Calculated properties

| Compound | Case | Theory | Remark | Result |
|---|---|---|---|---|
| amorphous Si-O-C network in which 9% of the atoms are C and none are H (model stoichiometry Si42C10O64) | reaction Si-O + H2O → Si-OH + H-O of one molecule with one Si-O bond, a single typical 1.63 Å bond between the attacked Si (bound to 3 O, 1 C) and the leaving O (bound to 2 Si, bond angle 139°) | PBE0-D3(BJ) on r²SCAN+rVV10 geometries | the glass is a bond-switching model | calculated E_g (Γ point, unreacted cell without the molecule) 7.16 eV; calculated Γ–Γ gap of the periodic cell at the reactant-complex geometry 7.07 eV; calculated cell bandgap at the Γ point after the reaction 6.86 eV |
| amorphous-phase SnO2 | reaction Sn-O + HF → Sn-F + H-O of one molecule with one Sn-O bond, one typical bond, r = 2.02 Å, θ(Sn–O–Sn) = 123°/139° to it, nearest neighbors of attacked Sn: 6 O, of leaving O: 3 Sn | r²SCAN+rVV10 | a learned potential made the glass; the molecule splits at another bond first; the attacked bond doesn't fully break | calculated cell bandgap at the Γ point after the reaction 1.35 eV |
| fluorinated silica glass (SiOF) at 7 at.% F (simulated as Si36F8O68) | reaction Si-F + HF → Si-F + HF of one molecule with one Si-F bond, one site selected for low final-state energy, d(Si–F) = 1.59 Å, attacked Si with 1 F and 3 O neighbors, leaving F with 1 Si | PBE0-D3(BJ) on r²SCAN+rVV10 geometries | the glass is a bond-switching model | calculated E_g (Γ point, unreacted cell without the molecule) 8.47 eV; calculated Γ–Γ gap of the periodic cell at the reactant-complex geometry 8.47 eV; calculated gamma-point energy gap of the simulation cell at the TS geometry 8.43 eV; calculated cell bandgap at the Γ point after the reaction 8.47 eV |
| amorphous-phase Al2SiO5 | reaction Al-O + HF → Al-F + H-O of one molecule with one Al-O bond, for a single site chosen for its low-energy transition state, bond length 1.72 Å, the Al under attack bound to 4 O and the departing O to 1 Si and 1 Al at 156° to that bond | r²SCAN+rVV10 | a learned potential made the glass; the molecule splits at another bond first; the attacked bond doesn't fully break | calculated cell bandgap at the Γ point after the reaction 4.08 eV |
| amorphous-phase Al2O3 | reaction Al-O + H2 → Al-H + H-O of one molecule with one Al-O bond, one typical bond, r = 1.83 Å, θ(Al–O–Al) = 98°/107° to it, nearest neighbors of attacked Al: 5 O, of leaving O: 3 Al | PBE0-D3(BJ) on r²SCAN+rVV10 geometries | a learned potential made the glass | calculated E_g (Γ point, unreacted cell without the molecule) 6.29 eV; calculated Γ–Γ gap of the periodic cell at the reactant-complex geometry 6.36 eV; calculated gamma-point energy gap of the simulation cell at the TS geometry 5.64 eV; calculated cell bandgap at the Γ point after the reaction 6.37 eV |
| BPSG dielectric containing three boron and two phosphorus atoms per 14 silicon atoms (represented by Si28B6P4O75) | reaction P-O + H2O → P-OH + H-O of one molecule with one P-O bond, single representative site, bond length 1.56 Å, bond angle 147° at the leaving O, nearest neighbors 4 O for the attacked P and 1 P and 1 Si for the leaving O | PBE0-D3(BJ) on r²SCAN+rVV10 geometries | the glass is a bond-switching model; the highest of 2 saddles; the H passes by way of another atom; a higher saddle may lie on the way | calculated gamma-point energy gap of the simulation cell at the TS geometry 7.00 eV |
| Si32C16O48H32 supercell representing OSG (SiCOH) with one CH2 bridge per three oxygen bridges | reaction Si-O + HCl → Si-Cl + H-O of one molecule with one Si-O bond, for one 1.63 Å Si–O bond selected for low transition-state energy, attacked Si coordinated by 3 O and 1 C, leaving O by 2 Si, Si–O–Si angle 130° | PBE0-D3(BJ) on r²SCAN+rVV10 geometries | the glass is a bond-switching model | calculated E_g (Γ point, unreacted cell without the molecule) 7.01 eV; calculated Γ–Γ gap of the periodic cell at the reactant-complex geometry 7.07 eV |
| hydrogenated amorphous silicon carbonitride (SiCN:H) with 39% H (modelled as Si36N22C28H54) | reaction Si-N + HBr → Si-Br + H-N of one molecule with one Si-N bond, at one 1.77 Å bond picked for a low transition state, with the attacked Si bonded to 1 H, 1 N and 2 C, and the leaving N to 1 H and 2 Si at angles of 114° and 121° to the bond | r²SCAN+rVV10 | the glass is a bond-switching model; the highest of 2 saddles | calculated gamma-point energy gap of the simulation cell at the TS geometry 4.04 eV |
| amorphous-phase Zr2Al2O7 | reaction Al-O + H2O → Al-OH + H-O of one molecule with one Al-O bond, for cleavage of an individual 1.81 Å Al–O bond chosen for a low-lying transition state, target Al bearing 5 O, departing O shared by 1 Al and 2 Zr at 101° and 125° to that bond | PBE0-D3(BJ) on r²SCAN+rVV10 geometries | a learned potential made the glass | calculated E_g (Γ point, unreacted cell without the molecule) 5.81 eV; calculated Γ–Γ gap of the periodic cell at the reactant-complex geometry 5.77 eV |
| SiN:H (amorphous, H content 20 at.%, model Si44N62H26) | reaction Si-H + NH3 → Si-NH2 + H2 of one molecule with one Si-H bond, for one 1.48 Å bond picked to give a low-energy transition state, where H bonded to 1 Si is displaced from a four-coordinate Si (H at 1.48 Å, N at 1.72, 1.73 and 1.75 Å) | r²SCAN+rVV10 | the glass is a bond-switching model; the highest of 2 saddles | calculated gamma-point energy gap of the simulation cell at the TS geometry 3.51 eV |
| amorphous SiBCN containing 8 atomic percent hydrogen (modeled as Si28B24N54C8H10) | reaction Si-N + H2O → Si-OH + H-N of one molecule with one Si-N bond, for cleavage of one typical 1.72 Å bond between the attacked Si center with 3 N and 1 C ligands and a leaving N shared by 1 B and 2 Si at 108 and 117 degrees to that bond | PBE0-D3(BJ) on r²SCAN+rVV10 geometries | the glass is a bond-switching model; this glass's gap and easiest reactions may be those of defects | calculated E_g (Γ point, unreacted cell without the molecule) 3.82 eV; calculated Γ–Γ gap of the periodic cell at the reactant-complex geometry 3.89 eV |
| amorphous-phase Si2N2O | reaction Si-N + H2O → Si-OH + H-N of one molecule with one Si-N bond, one typical bond, r = 1.75 Å, θ(Si–N–Si) = 90°/151° to it, nearest neighbors of attacked Si: 4 N, of leaving N: 3 Si | PBE0-D3(BJ) on r²SCAN+rVV10 geometries | a learned potential made the glass | calculated E_g (Γ point, unreacted cell without the molecule) 4.96 eV; calculated Γ–Γ gap of the periodic cell at the reactant-complex geometry 4.95 eV; calculated gamma-point energy gap of the simulation cell at the TS geometry 5.04 eV; calculated cell bandgap at the Γ point after the reaction 5.04 eV |
| a-Si:H supercell of composition H12Si108 (hydrogen atomic fraction 10%) | reaction Si-Si + H2O → Si-OH + H-Si of one molecule with one Si-Si bond, selected typical bond: 2.34 Å, target Si coordination: 4 Si, leaving Si coordination: 4 Si, angles to the bond at the leaving atom: 106°, 106°, 109° | PBE0-D3(BJ) on r²SCAN+rVV10 geometries | a learned potential made the glass | calculated E_g (Γ point, unreacted cell without the molecule) 2.33 eV; calculated Γ–Γ gap of the periodic cell at the reactant-complex geometry 2.32 eV; calculated cell bandgap at the Γ point after the reaction 2.18 eV |
| amorphous-phase Si3N4 | reaction Si-N + H2S → Si-SH + H-N of one molecule with one Si-N bond, single typical site: bond length 1.65 Å, Si under attack with 4 N neighbors, departing N with 2 Si neighbors and a bond angle of 129° | PBE0-D3(BJ) on r²SCAN+rVV10 geometries | a learned potential made the glass; the highest of 2 saddles; the attacked bond doesn't fully break; the search may have missed a lower form | calculated gamma-point energy gap of the simulation cell at the TS geometry 4.66 eV |
| amorphous-phase HfO2 | reaction Hf-O + CH3OH → Hf-OCH3 + H-O of one molecule with one Hf-O bond, local geometry of one site selected for a low transition state: Hf–O 1.92 Å, Hf–O–Hf 113°, 7 O nearest neighbours at the attacked Hf, 2 Hf at the leaving O | r²SCAN+rVV10 | a learned potential made the glass | calculated E_g (Γ point, unreacted cell without the molecule) 4.54 eV |
| amorphous SiC:H dielectric whose H atomic fraction is 42% (represented by Si40C44H60) | reaction Si-C + H2O → Si-OH + H-C of one molecule with one Si-C bond, for cleavage of one typical Si–C bond of length 1.88 Å, Si center bound to 4 C, departing C bound to 2 H and 2 Si, angles at C of 107°, 108° and 111° to the bond | PBE0-D3(BJ) on r²SCAN+rVV10 geometries | the glass is a bond-switching model | calculated E_g (Γ point, unreacted cell without the molecule) 4.32 eV; calculated Γ–Γ gap of the periodic cell at the reactant-complex geometry 4.32 eV; calculated gamma-point energy gap of the simulation cell at the TS geometry 4.33 eV; calculated cell bandgap at the Γ point after the reaction 4.37 eV |
| amorphous SiO2 with one OH group to six Si (modelled as Si36O75H6) | reaction Si-OH + HCl → Si-Cl + H2O of one molecule with one Si-OH bond, at one 1.62 Å bond picked as typical, with the attacked Si bonded to 4 O, and the leaving O to 1 H and 1 Si at an angle of 122° to the bond | PBE0-D3(BJ) on r²SCAN+rVV10 geometries | the glass is a bond-switching model; leaves out any barrier to the bond's final parting | calculated gamma-point energy gap of the simulation cell at the TS geometry 6.34 eV |
| amorphous-phase AlN | reaction Al-N + HCl → Al-Cl + H-N of one molecule with one Al-N bond, for one 1.9 Å bond chosen as representative, with 4 N around the Al under attack and 4 Al around the leaving N, at 112°, 116° and 121° to the bond | PBE0-D3(BJ) on r²SCAN+rVV10 geometries | a learned potential made the glass; the molecule falls apart with no barrier; the attacked bond doesn't fully break | calculated cell bandgap at the Γ point after the reaction 4.01 eV |
| amorphous-phase GeS2 | reaction S-S + HF → S-F + H-S of one molecule with one S-S bond, at one 2.02 Å bond picked for a low product and as typical, with the attacked S bonded to 1 S and 1 Ge, and the leaving S to 1 S and 1 Ge at an angle of 105° to the bond | r²SCAN+rVV10 | a learned potential made the glass | calculated E_g (Γ point, unreacted cell without the molecule) 1.73 eV; calculated Γ–Γ gap of the periodic cell at the reactant-complex geometry 1.71 eV; calculated gamma-point energy gap of the simulation cell at the TS geometry 1.71 eV; calculated cell bandgap at the Γ point after the reaction 1.75 eV |
| amorphous-phase InGaZnO4 | reaction Ga-O + HF → Ga-F + H-O of one molecule with one Ga-O bond, one representative 1.84 Å bond forming angles of 104°, 121° and 135° at O, with 4 O ligands on the attacked Ga and 2 Ga and 2 In on the leaving O | PBE0-D3(BJ) on r²SCAN+rVV10 geometries | a learned potential made the glass | calculated E_g (Γ point, unreacted cell without the molecule) 3.34 eV |
| methyl-terminated OSG (SiCOH) with Me/Si = 1.0 (Si22C22O33H66 cell) | reaction Si-CH3 + NH3 → Si-NH2 + CH4 of one molecule with one Si-CH3 bond, attack at the Si of one SiO3C1 unit, 1.84 Å bond picked for low final-state energy, leaving C attached to 3 H and 1 Si at 110°, 112° and 112° to this bond | PBE0-D3(BJ) on r²SCAN+rVV10 geometries | the glass is a bond-switching model | calculated E_g (Γ point, unreacted cell without the molecule) 7.66 eV; calculated Γ–Γ gap of the periodic cell at the reactant-complex geometry 7.17 eV; calculated gamma-point energy gap of the simulation cell at the TS geometry 5.86 eV; calculated cell bandgap at the Γ point after the reaction 7.10 eV |
| amorphous SiOCN containing 11 atomic percent hydrogen (modeled as Si40O40N18C10H14) | reaction Si-O + H2O → Si-OH + H-O of one molecule with one Si-O bond, single representative site, bond length 1.66 Å, bond angle 120° at the leaving O, nearest neighbors 2 O, 1 N and 1 C for the attacked Si and 2 Si for the leaving O | r²SCAN+rVV10 | the glass is a bond-switching model; the attacked bond doesn't fully break | calculated gamma-point energy gap of the simulation cell at the TS geometry 4.42 eV; calculated cell bandgap at the Γ point after the reaction 4.40 eV |
| amorphous-phase CaMgSi2O6 | reaction Si-O + H2O → Si-OH + H-O of one molecule with one Si-O bond, local geometry of one site selected for a low transition state: Si–O 1.7 Å, Si–O–Si 126°, 5 O nearest neighbours at the attacked Si, 2 Si at the leaving O | PBE0-D3(BJ) on r²SCAN+rVV10 geometries | a learned potential made the glass | calculated E_g (Γ point, unreacted cell without the molecule) 6.59 eV; calculated Γ–Γ gap of the periodic cell at the reactant-complex geometry 6.66 eV; calculated gamma-point energy gap of the simulation cell at the TS geometry 6.58 eV; calculated cell bandgap at the Γ point after the reaction 6.72 eV |
| amorphous organosilicate dielectric (SiCOH) averaging 0.33 methyl groups per silicon atom (simulated as Si30C10O55H30) | reaction Si-O + H2O → Si-OH + H-O of one molecule with one Si-O bond, for one 1.64 Å Si–O bond selected for low transition-state energy, attacked Si coordinated by 3 O and 1 C, leaving O by 2 Si, Si–O–Si angle 124° | r²SCAN+rVV10 | the glass is a bond-switching model | calculated E_g (Γ point, unreacted cell without the molecule) 6.20 eV; calculated Γ–Γ gap of the periodic cell at the reactant-complex geometry 5.55 eV; calculated gamma-point energy gap of the simulation cell at the TS geometry 5.92 eV; calculated cell bandgap at the Γ point after the reaction 5.96 eV |
| phosphosilicate glass (PSG) with P:Si = 1:8 (Si32P4O74 model) | reaction P-O + NH3 → P-NH2 + H-O of one molecule with one P-O bond, single representative site, bond length 1.57 Å, bond angle 134° at the leaving O, nearest neighbors 4 O for the attacked P and 1 P and 1 Si for the leaving O | PBE0-D3(BJ) on r²SCAN+rVV10 geometries | the glass is a bond-switching model; the highest of 2 saddles; the H passes by way of another atom; a higher saddle may lie on the way | calculated gamma-point energy gap of the simulation cell at the TS geometry 6.74 eV |
| hydrogenated amorphous silicon carbonitride (SiCN:H) with 21% H (modelled as Si46N32C26H28) | reaction Si-N + H2O → Si-OH + H-N of one molecule with one Si-N bond, at one 1.81 Å bond picked as typical, with the attacked Si bonded to 3 N and 1 C, and the leaving N to 3 Si at angles of 113° and 121° to the bond | r²SCAN+rVV10 | the glass is a bond-switching model; this glass's gap and easiest reactions may be those of defects; the highest of 2 saddles | calculated gamma-point energy gap of the simulation cell at the TS geometry 3.16 eV |
| amorphous-phase Na2Si2O5 | reaction Na-O + H2O → Na-OH + H-O of one molecule with one Na-O bond, for cleavage of one typical Na–O bond of length 2.23 Å, Na center bound to 5 O, departing O bound to 1 Si and 3 Na, angles at O of 97°, 97° and 134° to the bond | PBE0-D3(BJ) on r²SCAN+rVV10 geometries | a learned potential made the glass; the attacked bond doesn't fully break | calculated gamma-point energy gap of the simulation cell at the TS geometry 5.70 eV; calculated cell bandgap at the Γ point after the reaction 5.72 eV |
| porous methylated silica glass (SiCOH) containing two CH3 groups per three Si (modeled by Si27C18O45H54) | reaction Si-CH3 + HCl → Si-Cl + CH4 of one molecule with one Si-CH3 bond, at one 1.84 Å bond picked for a low transition state, with the attacked Si bonded to O at 1.61, O at 1.63, O at 1.63 and C at 1.84 Å, and the leaving C to 3 H and 1 Si at angles of 111°, 111° and 112° to the bond | PBE0-D3(BJ) on r²SCAN+rVV10 geometries | the glass is a bond-switching model | calculated E_g (Γ point, unreacted cell without the molecule) 7.70 eV; calculated Γ–Γ gap of the periodic cell at the reactant-complex geometry 7.69 eV; calculated gamma-point energy gap of the simulation cell at the TS geometry 6.42 eV; calculated cell bandgap at the Γ point after the reaction 7.73 eV |
| amorphous-phase Y2Si2O7 | reaction Y-O + H2O → Y-OH + H-O of one molecule with one Y-O bond, one typical site: 2.19 Å bond, attacked Y with 7 O neighbors, leaving O with 1 Si and 2 Y neighbors, angles to the bond 108° and 141° | PBE0-D3(BJ) on r²SCAN+rVV10 geometries | a learned potential made the glass; the attacked bond doesn't fully break | calculated gamma-point energy gap of the simulation cell at the TS geometry 6.62 eV; calculated cell bandgap at the Γ point after the reaction 6.65 eV |
| amorphous GeO2 | reaction Ge-O + HF → Ge-F + H-O of one molecule with one Ge-O bond, at one 1.76 Å bond picked as typical, with the attacked Ge bonded to O at 1.75, O at 1.76, O at 1.77 and O at 1.77 Å, and the leaving O to 2 Ge at an angle of 126° to the bond | r²SCAN+rVV10 | a learned potential made the glass; the attacked bond doesn't fully break | calculated gamma-point energy gap of the simulation cell at the TS geometry 3.59 eV; calculated cell bandgap at the Γ point after the reaction 3.39 eV |
| amorphous-phase SiO2 | reaction Si-O + HBr → Si-Br + H-O of one molecule with one Si-O bond, single typical site: bond length 1.62 Å, Si under attack with 4 O neighbors, departing O with 2 Si neighbors and a bond angle of 128° | r²SCAN+rVV10 | a learned potential made the glass | calculated E_g (Γ point, unreacted cell without the molecule) 6.22 eV; calculated Γ–Γ gap of the periodic cell at the reactant-complex geometry 5.00 eV; calculated gamma-point energy gap of the simulation cell at the TS geometry 4.86 eV; calculated cell bandgap at the Γ point after the reaction 5.37 eV |
| amorphous TiO2 | reaction Ti-O + H2 → Ti-H + H-O of one molecule with one Ti-O bond, at one 2.22 Å bond picked as typical, with the attacked Ti bonded to 6 O, and the leaving O to 4 Ti at angles of 101°, 109° and 141° to the bond | r²SCAN+rVV10 | a learned potential made the glass | calculated E_g (Γ point, unreacted cell without the molecule) 3.00 eV; calculated Γ–Γ gap of the periodic cell at the reactant-complex geometry 2.98 eV |